Simulation summary

With a calculation of effective masses (r2SCAN on HSE06's structure, without spin-orbit coupling), we obtain for orthorhombic SrBa2AsN (space group Cmcm) a mean hole mass of 0.35 mₑ, a density-of-states mass of the electrons of 0.50 mₑ, an electron mass in the lightest direction of 0.19 mₑ, an electron mass in the heaviest direction of 0.92 mₑ, an electrons' distance to the next band at their edge of 0.17 eV and a density-of-states mass of the holes of 0.37 mₑ.

With a calculation of effective masses (r2SCAN on HSE06+D3's structure, without spin-orbit coupling), we obtain for BiSI (space group Pmmn) a mean hole mass of 0.53 mₑ, a density-of-states mass of the electrons of 0.95 mₑ, an electron mass in the lightest direction of 0.07 mₑ, an electron mass in the heaviest direction of 2.79 mₑ, an electrons' distance to the next band at their edge of 0.00 eV and a density-of-states mass of the holes of 1.82 mₑ.

Calculations on AgHg2AsCl2 (space group I-42d) with r2SCAN+D4, averaged at 300 K yield a mean hole mass of 1.52 mₑ.

Calculations on tetragonal AcSbO4 (space group I41/a) with r2SCAN, averaged at 300 K yield a mean hole mass of 7.12 mₑ.

With r2SCAN+rVV10, averaged at 300 K, we obtain for triclinic In2AgTe3I (space group P1) a mean hole mass of 0.59 mₑ.

Calculations on BiCl3 (space group Cmcm) with r2SCAN, averaged at 300 K yield a mean hole mass of 1.91 mₑ.

With a calculation of effective masses (r2SCAN on HSE06+D3's structure, without spin-orbit coupling), we obtain for tetragonal GaLiSe2 (space group I4/mcm) a mean hole mass of 0.58 mₑ, a density-of-states mass of the electrons of 0.35 mₑ, an electron mass in the lightest direction of 0.27 mₑ, an electron mass in the heaviest direction of 0.40 mₑ, an electrons' distance to the next band at their edge of 2.07 eV and a density-of-states mass of the holes of 1.72 mₑ.

Calculations on tetragonal GeO2 (space group I-42d) with r2SCAN, averaged at 300 K yield a mean hole mass of 5.334 mₑ.

Calculations on triclinic ordered In0.5Ga0.5S (space group P-1) with r2SCAN+rVV10, averaged at 300 K yield a mean hole mass of 0.47 mₑ.

With r2SCAN+D4, averaged at 300 K, we obtain for LiBiS2 (space group Fd-3m) a mean hole mass of 1.49 mₑ.

With r2SCAN, averaged at 300 K, we obtain for LiAgY2S4 (space group R-3m) a mean hole mass of 0.963 mₑ.

Calculations on cubic ZnLiSb with r2SCAN, averaged at 300 K yield a mean hole mass of 0.26 mₑ.

Calculations on rhombohedral Mg3GeSe4 (space group R3m) with r2SCAN+rVV10, averaged at 300 K yield a mean hole mass of 0.04 mₑ.

Calculations on orthorhombic HgSrGeSe4 (space group Ama2) with r2SCAN+rVV10, averaged at 300 K yield a mean hole mass of 0.64 mₑ.

With r2SCAN, averaged at 300 K, we obtain for tetragonal GeCl2 (space group P41212) a mean hole mass of 0.62 mₑ.

With r2SCAN, averaged at 300 K, we obtain for cubic InRhRb2H6 (space group Fm-3m) a mean hole mass of 0.15 mₑ.

With r2SCAN+rVV10, averaged at 300 K, we obtain for Bi2IBr (space group C2/m) a mean hole mass of 0.65 mₑ.

Calculations on trigonal Mo2AsTeSe3 (space group P-3m1) with r2SCAN+D4, averaged at 300 K yield a mean hole mass of 0.70 mₑ.

With r2SCAN, averaged at 300 K, we obtain for CaGeO3 (space group Imma) a mean hole mass of 1.538 mₑ.

With r2SCAN, averaged at 300 K, we obtain for tetragonal InPS4 (space group I-4) a mean hole mass of 1.01 mₑ.

Calculations on Mg3ZnO4 (space group Cmmm) with a calculation of effective masses (r2SCAN on HSE06's structure, without spin-orbit coupling) yield a mean hole mass of 3.40 mₑ, a density-of-states mass of the electrons of 0.33 mₑ, an electron mass in the lightest direction of 0.33 mₑ, an electron mass in the heaviest direction of 0.34 mₑ, an electrons' distance to the next band at their edge of 3.68 eV and a density-of-states mass of the holes of 18.24 mₑ.

Calculations on rhombohedral B3AsP2 (space group R3m) with r2SCAN, averaged at 300 K yield a mean hole mass of 0.382 mₑ.

With a calculation of effective masses (r2SCAN on HSE06+D3's structure, without spin-orbit coupling), we obtain for tetragonal InTlSe2 (space group I4/mcm) a mean hole mass of 0.42 mₑ, a density-of-states mass of the electrons of 0.44 mₑ, an electron mass in the lightest direction of 0.44 mₑ, an electron mass in the heaviest direction of 0.45 mₑ, an electrons' distance to the next band at their edge of 1.72 eV and a density-of-states mass of the holes of 0.51 mₑ.

With r2SCAN, averaged at 300 K, we obtain for orthorhombic FeY2N3 (space group Immm) a mean hole mass of 1.05 mₑ.